Q: What does r2SCAN give for SrIrNiSb2 (space group P4/nmm)?
A: The formation energy is -0.6 eV per atom.